Calculations on BiFe(BO3)2 (space group R-3) with r2SCAN+U yield a maximum phonon frequency of 1336 cm^-1, a maximum longitudinal phonon frequency at the Gamma point of 1329 cm^-1, an average phonon frequency of 498 cm^-1, a Debye temperature from the mean phonon frequency of 955 K, a maximum phonon gap of 262 cm^-1 and a zero-point vibrational energy of 92.6 meV per atom.

With r2SCAN, we obtain for La3CuO6 (space group P2/m) a maximum phonon frequency of 634 cm^-1, a maximum longitudinal phonon frequency at the Gamma point of 634 cm^-1, an average phonon frequency of 293 cm^-1, a Debye temperature from the mean phonon frequency of 563 K, a maximum phonon gap of 0 cm^-1 and a zero-point vibrational energy of 54.6 meV per atom.

Calculations on vysotskite (PdS) (space group P42/m) with r2SCAN (remark: may be too low, without LO-TO splitting) yield a maximum phonon frequency of 387 cm^-1.

Calculations on Sc2MgGa2 (space group P4/mbm) with r2SCAN yield a maximum phonon frequency of 278 cm^-1, an average phonon frequency of 173 cm^-1, a Debye temperature from the mean phonon frequency of 332 K, a maximum phonon gap of 0 cm^-1, a zero-point vibrational energy of 32.2 meV per atom and a mass-specific isochoric heat capacity at 298 K of 0.462 J g⁻¹ K⁻¹.

With r2SCAN+rVV10, we obtain for hexagonal BaZrSe3 (remark: has imaginary modes; may be too low, without LO-TO splitting) a maximum phonon frequency of 305 cm^-1.

Calculations on MnTi2SbO8 (space group Cmmm) with r2SCAN+U yield a maximum phonon frequency of 785 cm^-1, an average phonon frequency of 394 cm^-1, a Debye temperature from the mean phonon frequency of 757 K, a maximum phonon gap of 0 cm^-1, a zero-point vibrational energy of 73.4 meV per atom and a mass-specific isochoric heat capacity at 298 K of 0.547 J g⁻¹ K⁻¹.

With r2SCAN, we obtain for Ho6Zn23 (space group Fm-3m) a maximum phonon frequency of 234 cm^-1, an average phonon frequency of 132 cm^-1, a Debye temperature from the mean phonon frequency of 252 K, a maximum phonon gap of 0 cm^-1, a zero-point vibrational energy of 24.5 meV per atom and a mass-specific isochoric heat capacity at 298 K of 0.280 J g⁻¹ K⁻¹.

With r2SCAN, we obtain for KNbO(P2O7) (space group P2_1/c) a maximum phonon frequency of 1316 cm^-1, a maximum longitudinal phonon frequency at the Gamma point of 1316 cm^-1, an average phonon frequency of 472 cm^-1, a Debye temperature from the mean phonon frequency of 905 K, a maximum phonon gap of 160 cm^-1 and a zero-point vibrational energy of 87.7 meV per atom.

With r2SCAN, we obtain for Sr2PtRuO6 (space group C2/m) (remark: may be too low, without LO-TO splitting) a maximum phonon frequency of 729 cm^-1.

Calculations on MoB3 (space group R-3m) with r2SCAN yield a maximum phonon frequency of 972 cm^-1, an average phonon frequency of 553 cm^-1, a Debye temperature from the mean phonon frequency of 1062 K, a maximum phonon gap of 87 cm^-1, a zero-point vibrational energy of 102.9 meV per atom and a mass-specific isochoric heat capacity at 298 K of 0.451 J g⁻¹ K⁻¹.

Calculations on BiGeSbO6 (space group P-31c) with r2SCAN yield a maximum phonon frequency of 713 cm^-1, an average phonon frequency of 372 cm^-1, a Debye temperature from the mean phonon frequency of 714 K, a maximum phonon gap of 0 cm^-1, a zero-point vibrational energy of 69.3 meV per atom and a mass-specific isochoric heat capacity at 298 K of 0.335 J g⁻¹ K⁻¹.

Calculations on SrZnOTe (space group P63mc) with r2SCAN yield a maximum phonon frequency of 584 cm^-1, an average phonon frequency of 184 cm^-1, a Debye temperature from the mean phonon frequency of 353 K, a maximum phonon gap of 154 cm^-1, a zero-point vibrational energy of 34.2 meV per atom and a mass-specific isochoric heat capacity at 298 K of 0.308 J g⁻¹ K⁻¹.

Calculations on SrCo2SbF8 (space group P-1) with r2SCAN+U (remark: has imaginary modes; may be too low, without LO-TO splitting) yield a maximum phonon frequency of 418 cm^-1.

Calculations on SnVS3 (space group Pnma) with r2SCAN+rVV10 yield a maximum phonon frequency of 373 cm^-1, an average phonon frequency of 196 cm^-1, a Debye temperature from the mean phonon frequency of 375 K, a maximum phonon gap of 56 cm^-1, a zero-point vibrational energy of 36.4 meV per atom and a mass-specific isochoric heat capacity at 298 K of 0.430 J g⁻¹ K⁻¹.

With r2SCAN+rVV10, we obtain for AgBiSnS3 (space group P2_1/m) a maximum phonon frequency of 281 cm^-1, an average phonon frequency of 132 cm^-1, a Debye temperature from the mean phonon frequency of 253 K, a maximum phonon gap of 0 cm^-1, a zero-point vibrational energy of 24.5 meV per atom and a mass-specific isochoric heat capacity at 298 K of 0.269 J g⁻¹ K⁻¹.

With r2SCAN, we obtain for Mn5C2 (space group C2/c) a maximum phonon frequency of 611 cm^-1, an average phonon frequency of 289 cm^-1, a Debye temperature from the mean phonon frequency of 554 K, a maximum phonon gap of 68 cm^-1, a zero-point vibrational energy of 53.7 meV per atom and a mass-specific isochoric heat capacity at 298 K of 0.489 J g⁻¹ K⁻¹.

With r2SCAN, we obtain for RbAuF6 (space group R-3) a maximum phonon frequency of 658 cm^-1, a maximum longitudinal phonon frequency at the Gamma point of 658 cm^-1, an average phonon frequency of 269 cm^-1, a Debye temperature from the mean phonon frequency of 517 K, a maximum phonon gap of 298 cm^-1 and a zero-point vibrational energy of 50.1 meV per atom.

With r2SCAN, we obtain for LiSrN (space group P4_2/mmc) a maximum phonon frequency of 647 cm^-1, a maximum longitudinal phonon frequency at the Gamma point of 647 cm^-1, an average phonon frequency of 290 cm^-1, a Debye temperature from the mean phonon frequency of 557 K, a maximum phonon gap of 102 cm^-1 and a zero-point vibrational energy of 54.0 meV per atom.

With r2SCAN, we obtain for ScAlTeO6 (space group P-31c) a maximum phonon frequency of 799 cm^-1, a maximum longitudinal phonon frequency at the Gamma point of 799 cm^-1, an average phonon frequency of 435 cm^-1, a Debye temperature from the mean phonon frequency of 834 K, a maximum phonon gap of 38 cm^-1 and a zero-point vibrational energy of 80.9 meV per atom.

Calculations on wolframite-type InTaO4 with r2SCAN yield a maximum phonon frequency of 823 cm^-1, an average phonon frequency of 366 cm^-1, a Debye temperature from the mean phonon frequency of 702 K, a maximum phonon gap of 0 cm^-1, a zero-point vibrational energy of 68.1 meV per atom and a mass-specific isochoric heat capacity at 298 K of 0.314 J g⁻¹ K⁻¹.

Calculations on SrThP2S8 (space group P42/mbc) with r2SCAN+rVV10 yield a maximum phonon frequency of 620 cm^-1, a maximum longitudinal phonon frequency at the Gamma point of 620 cm^-1, an average phonon frequency of 248 cm^-1, a Debye temperature from the mean phonon frequency of 477 K, a maximum phonon gap of 107 cm^-1 and a zero-point vibrational energy of 46.2 meV per atom.

With r2SCAN+rVV10, we obtain for Tl2CS3 (space group C2/c) a maximum phonon frequency of 920 cm^-1, a maximum longitudinal phonon frequency at the Gamma point of 920 cm^-1, an average phonon frequency of 241 cm^-1, a Debye temperature from the mean phonon frequency of 463 K, a maximum phonon gap of 373 cm^-1 and a zero-point vibrational energy of 44.8 meV per atom.

Calculations on CaAsP (space group Pm) with r2SCAN (remark: may be too low, without LO-TO splitting) yield a maximum phonon frequency of 366 cm^-1.

Calculations on Ba4Al5 (space group P6_3/mmc) with r2SCAN yield a maximum phonon frequency of 295 cm^-1, an average phonon frequency of 143 cm^-1, a Debye temperature from the mean phonon frequency of 274 K, a maximum phonon gap of 43 cm^-1, a zero-point vibrational energy of 26.6 meV per atom and a mass-specific isochoric heat capacity at 298 K of 0.312 J g⁻¹ K⁻¹.